Computed values

Q: What does HSE06-D3(BJ)//r2SCAN+rVV10 with a ωB97M-V cluster correction give for the reaction O-H* + InMe2(dmp) → O-InMe(dmp)* + CH4 (first ligand exchange; dmp = 3-dimethylaminopropyl) on (101) surface of α-cristobalite SiO2 with 4.9 Q³ silanols per nm² (simulation box cross-sectional area: 1.63 nm2) (remark: not checked against measurements)?
A: The adsorption energy E_ads of the reactant (negative = exothermic) is -0.88 eV, the reaction energy after byproduct desorption, relative to the separated reactants is -1.74 eV and the reaction energy ΔE from non-interacting reactants to adsorbed products, desorption not included is -1.44 eV.

Q: What does RPBE//r2SCAN+rVV10 give for the etch step (*Ge)GeH3 + HF(g) → *GeH + GeH3F(g) (HF breaking the last Ge-Ge back bond) on H-Ge(111) surface with each top Ge atom singly terminated (simulation box with 1.25 nm² in-plane area) (remark: not checked against measurements)?
A: The adsorption energy E_ads before reaction (negative = exothermic) is 0.00 eV, the reaction energy ΔEr (free reactants → free products) is -0.08 eV, the adsorbed product complex energy with respect to the isolated reactants is 0.06 eV and the desorption energy E_des of the volatile product is -0.14 eV.